DFT results

compound & method & energy per unit interface area [J/m^2] \\
\hline
ReB2 on ZnO(000-1) & r2SCAN & 2.76 \\
ScZn on GaN(0001) & r2SCAN & -0.15 \\
ScPt$_{3}$/c-BN (001) Schottky contact & r2SCAN & 4.21 \\
TaNi$_{2}$/4H-SiC (000$\bar{1}$) Schottky contact & r2SCAN & 1.63 \\
Au/CdS (0001) Schottky contact & r2SCAN & 0.51 \\
Ti$_{2}$AlN/BeTe (110) Schottky contact & r2SCAN & -0.09 \\
Pd on BeTe(110) & r2SCAN & -0.47 \\
TiNi$_{2}$Ga/AlP (001) Schottky contact & r2SCAN & 0.36 \\
ScRh3 on 3C-SiC(001) & r2SCAN & 1.25 \\
ReSi/Si (111) Schottky contact, with segregated Ca & r2SCAN & 0.59 \\
Nb$_{3}$Pb/3C-SiC (110) Schottky contact & r2SCAN & 1.40 \\
Rh$_{2}$Sn/SiGe (110) Schottky contact & r2SCAN & -0.13 \\
NbB2 on GaN(0001) & r2SCAN & 0.38 \\
TiSi2 on Si(111), with segregated F & r2SCAN & 0.51 \\
Hf/4H-SiC (0001) Schottky contact & r2SCAN & -0.16 \\
GdSi/Si (110) Schottky contact, with segregated Se & r2SCAN & 0.48 \\